First-principles data

hexagonal nickel selenide (#194)
functional: PBEsol
density of states within about 0.4 eV of the Fermi level: 0.690 states/eV per atom

cobalt monogermanide (#221)
functional: AM05
density of states within about 0.2 eV of the Fermi level: 0.867 states/eV per atom
spin polarisation near the Fermi level: -47.31 %
largest spin moment on one atom: 0.625 μB

RuFeCl6 (#146)
functional: PBE
largest spin moment on one atom: 3.806 μB

Ga2TeSe, neutral Te vacancy (V_Te) (site 3 of 3) in a sheet, 36-atom cell
functional: revPBE+D3(BJ)
remark: doubtful
ionization potential: 5.18 eV

hcp aluminum(10-10) slab, 7.4 Å film
functional: PBE
surface energy: 0.80 J/m2
experiment: Al (Fm-3m): mean surface energy 0.98 J/m² (crystal-vapor)

Pb4SeS3 (Pm-3m)
functional: PET-OMAD-S (machine-learned potential)
highest zone-centre vibration of the computed cell: 100.6 cm⁻¹
energy of mixing from PbS and PbSe in the Fm-3m structure: 8.498 meV/atom

YSc4InN6 (#8), Sc-site Sn (Sn_Sc) (site 3 of 4), 1 in 8
functional: r2SCAN
lattice constant a: 16.86 Å
lattice constant b: 3.256 Å
lattice constant c: 5.652 Å
mean distance from the doped site to its 6 nearest neighbours: 2.270 Å
change in volume per atom: 0.434 %

HfPdNi2Ge2 (#99), neutral antisite Ni on the Hf sublattice (Ni_Hf), 24-atom cell, from the pure elements
functional: PBE
remark: doubtful: it includes the strain energy of another functional's geometry
formation energy: 0.80 eV

GeSi3(100) slab (#5), 13.5 Å film, hydrogen-capped
functional: LDA
remark: doubtful
density of states within about 0.2 eV of the Fermi level: 0.036 states/eV per atom

aluminum arsenide (#12)
functional: PBEsol
highest zone-centre vibration of the computed cell: 393.6 cm⁻¹

Sc4InN5 (#12)
functional: PBEsol
bulk modulus: 205 GPa

MgZnSSe (#156), neutral Zn vacancy (V_Zn) (next to 3 S and 1 Se), 48-atom cell, from the pure elements
functional: r2SCAN
formation energy: 4.58 eV

WZ gallium arsenide(10-10) slab, 10.6 Å film
functional: PET-MAD-S 1.6 (machine-learned potential)
surface energy: 0.59 J/m2
experiment: GaAs (F-43m): surface energy 0.73 J/m² (single crystal, (110) face, indentation bend fracture)

Pb3S2Se (P-3m1)
functional: LDA
formation energy: -0.58 eV/atom

niobium (#139), under +1.5% of biaxial strain in the (001) plane
functional: PBEsol
remark: doubtful
density of states within about 0.4 eV of the Fermi level: 1.339 states/eV per atom

fluorite-type cobalt disilicide
functional: PBE
lattice constant a: 5.359 Å
density: 4.969 g/cm³
mean distance to the nearest neighbour: 2.320 Å
mean distance from Co to its 8 nearest neighbours: 2.320 Å
experiment: a = 5.376 Å (fluorite type), density 4.9 g/cm³ (cubic, 298 K)